1. low-density amorphous structure of InGaZnO₄ at 5.53 grams per cubic centimetre, O atom (neighbours Ga at 1.89 Å (which has 4 O), In at 2.10 Å (5 O), In at 2.11 Å (6 O)), quenched structure 2, no defects, broadening of 1 eV, energy axis shifted so the ZnO peak matches experiment: r²SCAN with half a core hole (remark: such values missed their lab check; a learned potential made the glass) rising-edge energy at 0.25 Mb in the O K-edge absorption spectrum 531.76 eV, centroid energy of the O K-edge absorption spectrum between 528 and 548 eV 538.58 eV, O K-edge XAS peak position (1st of 4 peaks) 533.5 eV, photon energy of O K-edge absorption peak 2 of 4 536.7 eV, energy position of peak 3 of 4 in the O K-edge absorption spectrum 538.9 eV, X-ray absorption peak energy E_p (O K edge, 4th of 4 peaks) 546.9 eV